Crystal, Space group, System, Functional, Remark, Result
Na₂LaBiTeS₃, "Pm, no. 6", uniaxially strained by +0.5% along [001], HSE, -, calculated bandgap energy 2.5 eV
Cs₂ZnSn, "Cmcm, no. 63", -, r²SCAN, -, average volume per atom 44 Å^3/atom
NbRu₃Si₂, "P4/mmm, no. 123", -, r²SCAN, -, ρλ along the c-axis 32.22 10⁻¹⁶ Ω m²
Ta₃Co, "P4/mmm, no. 123", -, PET-OMat-S (machine-learned potential), -, formation enthalpy -0.1 eV per atom
ScRhCuSi, "F-43m, no. 216", -, GGA-PBEsol, -, min. optical phonon freq. at Γ (imag. as negative) 102.4 1/cm
CsRb₂LuI₆, "R3, no. 146", -, HSE, doubtful, harmonic mean of the directional hole effective masses 5.836 m0
MnAl, "Pm-3m, no. 221", (110) in-plane biaxial strain of +0.8%, GGA-PBEsol, -, min. optical phonon freq. at Γ (imag. as negative) 331.1 1/cm
ZrVNb2N4, P3m1, on the lattice of ZrTaNb2N4, GGA-PBEsol, -, density of electronic states g(E) within roughly 0.2 eV on either side of the Fermi level 0.282 states/eV per atom